OH-terminated amorphous SiO₂ (4.1 OH nm⁻²), band of the bend of OH bonded to Si (mixed with the Si-O stretch of OH bonded to Si; the lower in wavenumber of 2 such; one mode per cell) at the reacting site before the step O-H* + O-SiH3* → (O)2SiH2* + H2 (earlier: SiH3(NiPr2) binds at O-H and loses NiPr2 as HNiPr2), cell area 1.5 nm²; r2SCAN+rVV10 (remark: one small patch, and a learned potential made the glass); relative weight of the specified vibration in the band 42 %
Mo(110) (clean), band of the antisymmetric deformation of CH3 bonded to three Mo (mixed with the umbrella of CH3 bonded to three Mo; the lower in wavenumber of 2 such; one mode per cell) at the reacting site after the step OMe* → O* + CH3* (earlier: OMe is adsorbed alone), cell area 1.1 nm²; r2SCAN+rVV10 (remark: the product may have lower forms); relative weight of the specified vibration in the band 79 %
OH-terminated amorphous InGaZnO₄ (6.9 OH nm⁻²), band of the bend of OH bonded to Ga and In (the 2nd highest in wavenumber of 3 such; one mode per cell) at the reacting site before the step O-H* + O-SiH2(NEt2)* → (O)2SiH2* + HNEt2 (earlier: SiH2(NEt2)2 binds at O-H and loses NEt2 as HNEt2), cell area 1.2 nm²; r2SCAN+rVV10 (remark: one small patch, and a learned potential made the glass); relative weight of the specified vibration in the band 79 %
Ru(0001) (clean), band of the skeletal bend at Si bonded to three C and three Ru (mixed with the symmetric Ru-Si stretch of Si bonded to three C and three Ru; Ru-C stretch of CH3 bonded to Ru and Si; one mode per cell) at the reacting site after the step SiHMe3 → SiMe3* + H*, cell area 1.0 nm²; r2SCAN+rVV10 (remark: the product may have lower forms); relative weight of the specified vibration in the band 27 %
bare Si(100), with buckled dimers (p(2×2)), band of the rock of CH3 bonded to N (mixed with the bend of CH bonded to two C and Hf; antisymmetric N-C stretch of CH3 bonded to N; the 2nd highest in wavenumber of 3 such; 8 modes per cell) at the reacting site after the step HfCp(NMe2)3 → Hf(C5H5)(NMe2)2* + NMe2*, 1.2 nm² cell; r2SCAN+rVV10 (remark: the product may have lower forms); relative weight of the specified vibration in the band 73 %
hydroxyl-terminated α-Al₂O₃(0001) (15.3 μ-OH/nm²), band of the bend of OH bonded to two Al (the 3rd highest in wavenumber of 3 such; 4 modes per cell) at the reacting site after the step O-H* + (O)2HfCl2* → (O)3HfCl* + HCl (earlier: HfCl4 binds at O-H and loses Cl as HCl, then the grafted group loses Cl as HCl to another O-H), cell area 1.4 nm²; r2SCAN+rVV10 (remark: the product may have lower forms; less sure, as it couples to atoms that were held); relative weight of the specified vibration in the band 62 %
p(2×2) buckled-dimer reconstruction of clean Ge(100), band of the scissor of CH2 bonded to C and N (mixed with the antisymmetric deformation of CH3 bonded to N; antisymmetric deformation of CH3 bonded to C; 4 modes per cell) at the reacting site after the step Hf(NEtMe)4 → Hf(NEtMe)3* + NEtMe*, cell area 1.3 nm²; r2SCAN+rVV10 (remark: the product may have lower forms); relative weight of the specified vibration in the band 53 %